Compound  System  Functional  Remark  Result
free-standing (001) slab of monoclinic (P21/c) Hf<sub>0.5</sub>Zr<sub>0.5</sub>O<sub>2</sub> with 6 cation layers  2×1 cell with Hf and Zr in alternating planes, unpassivated surfaces, 1 Ba replacing Hf and 1 O vacancy per 53-Å² cell, dopants in cation layer 2 counted from the side with the lower vacuum level before doping  r²SCAN on r²SCAN+rVV10 geometries  not checked against measurements  ΔE<sub>sol</sub> per Ba, B1 BaO → m-HfO<sub>2</sub> 0.562 eV per Ba; change in vacuum level difference upon doping (initially higher-E<sub>vac</sub> face minus initially lower-E<sub>vac</sub> face) 0.34 eV
free-standing (001) slab of monoclinic (P21/c) HfO<sub>2</sub> with 6 cation layers  (2×1) surface supercell, unpassivated, 1 Ba_Hf + 1 V_O per 53 Å², dopants in the top cation layer  LDA on r²SCAN+rVV10 geometries  not checked against measurements; includes a lasting rearrangement of the host  ΔE<sub>sol</sub> per Ba, B1 BaO → m-HfO<sub>2</sub> -2.161 eV per Ba; change in E<sub>vac</sub>(dopant side) − E<sub>vac</sub>(far side) due to doping -1.78 eV
6-cation-layer rutile (P42/mnm) TiO<sub>2</sub>(110) slab in vacuum  (2×1) surface supercell, unpassivated, 1 Ba_Ti + 1 V_O per 38 Å², dopants in the top cation layer  one-shot HSE06 on r²SCAN+rVV10 orbitals and geometries  not checked against measurements  solution energy (taking up rock-salt BaO and giving off rutile TiO2) -0.544 eV per Ba